We ran transition-state theory on optB88-vdW//r²SCAN+rVV10 (no better than guessing on published processes) on the initial uptake of methoxo(methyl)bis(methylcyclopentadienyl)hafnium with no inhibitor on bare Cu(111) versus 4H-SiC(0001), with one OH on each top Si atom (at 10 Pa precursor) (remark: r2SCAN+rVV10 missed its lab check on sticking probabilities; first steps on ideal surfaces, not a film's selectivity; the limits are for a further step that takes 1 s or no time; this approach missed its lab check on selectivity; uptake on Cu(111) may be too high; uptake on hydroxylated SiC may be too low) and found that its lower bound on log10 of the Cu(111):hydroxylated SiC uptake-rate ratio at 150 °C is 0.7, its lower bound on log10 of the Cu(111):hydroxylated SiC uptake-rate ratio at 250 °C is 0.8, its lower bound on log10 of the Cu(111):hydroxylated SiC uptake-rate ratio at 350 °C is 0.8, its upper limit of lg of the ratio of uptake rates, Cu(111) over hydroxylated SiC, at 150 °C is 8.9, its upper limit of lg of the ratio of uptake rates, Cu(111) over hydroxylated SiC, at 250 °C is 7.4 and its upper limit of lg of the ratio of uptake rates, Cu(111) over hydroxylated SiC, at 350 °C is 6.4.